First-principles data

NaTlO2 (I41/amd), Zn substituting for Na, 1 in 8 by r2SCAN → substitution energy 0.94 eV
PdPt2Zn3Zr3 (P31m, no. 157), Hg_Zn, substitution level 1/9 by LDA (remark: doubtful: it includes the strain energy of another functional's geometry) → substitution energy 0.24 eV
β-Ga2Se3 (Cc, no. 9), Ir_Ga (site 1 of 2), substitution level 1/12 by PET-OMat-S (machine-learned potential) → substitution energy 2.96 eV
β-MgMoO4, Se_O (site 1 of 5), substitution level 1/32 by HSE06 → substitution energy 5.01 eV
P2Pa (P4/nmm, no. 129), Sr_Pa, substitution level 1/8 by PBEsol (remark: doubtful) → substitution energy 1.51 eV
Co7Al (Fm-3m), Ga substituting for Co (next to 12 Co), 1 in 28 by N12 (remark: doubtful: it includes the strain energy of another functional's geometry) → substitution energy -0.82 eV
BaCuSbSe3 (P-1, no. 2), Cd_Sb, substitution level 1/6 by r2SCAN → substitution energy -1.03 eV
CPRu2Y (C2/c, no. 15), La_Y, substitution level 1/6 by rev-vdW-DF2 (remark: doubtful: it includes the strain energy of another functional's geometry) → substitution energy 0.46 eV
CaCuO2 (P4/mmm, no. 123), P_O, substitution level 1/16 by BEEF-vdW (remark: doubtful: it includes the strain energy of another functional's geometry) → substitution energy 5.21 eV
tetragonal Mo5Si3 (I4/mcm, no. 140), Ge_Si (next to 8 Mo and 2 Si), substitution level 1/18 by PBEsol → substitution energy 0.94 eV
gray As (R-3m, no. 166), Si_As, substitution level 1/54 by rVV10 (remark: doubtful) → substitution energy 0.30 eV
Al4As4InP (Imm2, no. 44), Ga_Al (site 2 of 4), substitution level 1/20 by PET-OMat-S (machine-learned potential) → substitution energy 0.30 eV
Al3IrNiRh (P3m1, no. 156), Zn_Al (next to 3 Ir, 2 Ni and 3 Rh), substitution level 1/18 by mBEEF (remark: doubtful: it includes the strain energy of another functional's geometry) → substitution energy 1.31 eV
Co7Ge6Hf4 (Im-3m, no. 229), Sb_Co (6-fold site), substitution level 1/14 by AM05 (remark: doubtful: it includes the strain energy of another functional's geometry) → substitution energy 5.00 eV
BaLaNiBiO6 (Cm), P substituting for Bi, 1 in 4 by PBEsol (remark: doubtful: the cells may be in different spin or electronic states, so their differences needn't come from the stated change) → substitution energy -3.34 eV
Pb5Se8Te2Zn5 (P1, no. 1), As_Se (site 8 of 8), substitution level 1/16 by r2SCAN → substitution energy 1.81 eV
As2Bi2Hf3Zr (P3m1, no. 156), Si_As (next to 6 Hf), substitution level 1/8 by OFR2 (remark: doubtful: it includes the strain energy of another functional's geometry) → substitution energy 0.69 eV
O8Sr6Ta (Fm-3m, no. 225), Na_Sr, substitution level 1/12 by r2SCAN+SOC (remark: doubtful: it includes the strain energy of another functional's geometry) → substitution energy 0.07 eV
BiCoLa3 (R-3m, no. 166), Si_Bi, substitution level 1/7 by PBEsol → substitution energy 1.41 eV
rock-salt CHf (Fm-3m, no. 225), Ru_Hf, substitution level 1/16 by PBEsol → substitution energy 4.27 eV
post-perovskite GeMgO3 (Cmcm, no. 63), Pb_Mg, substitution level 1/6 by BLYP (remark: doubtful: it includes the strain energy of another functional's geometry) → substitution energy 5.33 eV
AgHfZr (P4/nmm, no. 129), Pb_Ag, substitution level 1/8 by HSE06 (remark: doubtful: it includes the strain energy of another functional's geometry) → substitution energy -0.33 eV
LaNbO6Ti (C2, no. 5), N_O (site 2 of 6), substitution level 1/24 by SOGGA (remark: doubtful: it includes the strain energy of another functional's geometry) → substitution energy 5.44 eV
Al3As3GaP (Amm2, no. 38), Cd_Al (next to 4 As), substitution level 1/18 by PET-OMAD-S+D3(BJ) (machine-learned potential) → substitution energy 1.48 eV
phi-AgIn2 (I4/mcm, no. 140), Co_Ag, substitution level 1/8 by AM05 (remark: doubtful: it includes the strain energy of another functional's geometry) → substitution energy 0.56 eV
C4NZr5 (C2/m, no. 12), Si_C (site 2 of 2), substitution level 1/12 by MACE-MPA-0 (machine-learned potential) → substitution energy 2.77 eV
Ir3O8Ti (R-3, no. 148), N_O (next to 3 Ir), substitution level 1/16 by r2SCAN → substitution energy 1.93 eV
Mn2CoPtNi2Al2 (P-4m2), Cd substituting for Mn, 1 in 8 by SevenNet-l3i5 (machine-learned potential) → substitution energy 1.40 eV
As3Ga3InP (P3m1, no. 156), S_P, substitution level 1/4 by PBEsol → substitution energy 0.10 eV
FeLaP2Ru (I-4m2, no. 119), Lu_La, substitution level 1/5 by HSE06 → substitution energy 0.55 eV
BaAg3In4 (P4/mmm), Cs substituting for Ba, 1 in 4 by MACE-MPA-0 (machine-learned potential) → substitution energy 1.56 eV
skutterudite BaRu4Sb12, Pt_Ru, substitution level 1/8 by HSE06 (remark: doubtful: it includes the strain energy of another functional's geometry) → substitution energy -1.65 eV